Calculated properties

Task: estimate the CCSD(T)//ωB97X-D3(BJ) result for gaseous CFI2 (name: fluorodiiodomethyl radical).
Answer: adiabatic ionisation potential (AIP) 7.65 eV

Q: What does B2GP-PLYP-D3(BJ)//ωB97X-D3(BJ) give for gaseous NiOF (name: fluorooxonickel) (remark: not checked against measurements; the double hybrid and the other functionals disagree; a ground state's spin is unsure)?
A: The adiabatic ionisation potential (AIP) is 12.24 eV.

Task: estimate the r²SCAN-D4//ωB97X-D3(BJ) result for gaseous HCO (name: formyl radical).
Answer: adiabatic ionisation potential (AIP) 8.44 eV

Q: What does ωB97M-V//ωB97X-D3(BJ) give for gaseous Ru(allyl)Br (name: (allyl)bromoruthenium) (remark: not checked against measurements; a ground state's spin is unsure)?
A: The adiabatic ionisation potential (AIP) is 7.90 eV.

Task: estimate the ωB97M-V//ωB97X-D3(BJ) result for gaseous AlMe(StBu) (name: (tert-butanethiolato)(methyl)aluminium) (remark: not checked against measurements).
Answer: adiabatic ionisation potential (AIP) 5.85 eV

Task: estimate the ωB97M-V//ωB97X-D3(BJ) result for gaseous InH(iPr) (name: hydrido(isopropyl)indium) (remark: not checked against measurements).
Answer: adiabatic ionisation potential (AIP) 6.05 eV

Task: estimate the r²SCAN-D4//ωB97X-D3(BJ) result for gaseous Ru(allyl)I (name: (allyl)iodoruthenium) (remark: not checked against measurements; a ground state's spin is unsure).
Answer: adiabatic ionisation potential (AIP) 7.70 eV

Q: What does r²SCAN-D4//ωB97X-D3(BJ) give for gaseous LaCl2Br (name: bromodichlorolanthanum) (remark: not checked against measurements)?
A: The adiabatic ionisation potential (AIP) is 9.55 eV, the vertical electron affinity (VEA) is 1.48 eV, the adiabatic electron affinity (AEA) is 1.54 eV and the negative-ion vertical detachment energy is 1.67 eV.